CdAu5P (#123) by PBEsol+D3(BJ) → DOS near E_F (about ±0.2 eV) 0.351 states/eV per atom
B2 ruthenium monosilicide by GGA-PBEsol → DOS near E_F (about ±0.2 eV) 0.123 states/eV per atom, G_VRH 117.7 GPa, Hill-averaged Young's modulus 309.3 GPa, E − E(P4/nmm) -188.2 meV/atom, Poisson's ratio from the Hill-averaged bulk and shear moduli 0.313, longitudinal wave velocity of the polycrystalline aggregate 7.074 km/s
germanium carbide (#115), same cell size and shape as SiC by GGA-PBEsol → DOS near E_F (about ±0.2 eV) 0.299 states/eV per atom
Ti2CrIr2NiIn2 (P-4m2) by r²SCAN (remark: doubtful) → DOS near E_F (about ±0.2 eV) 0.467 states/eV per atom, spin polarization around the Fermi energy 58.89 %, elastic stiffness constant C11 264.5 GPa, elastic stiffness constant C12 75.44 GPa, elastic stiffness constant C13 153.1 GPa, elastic stiffness constant C33 214.9 GPa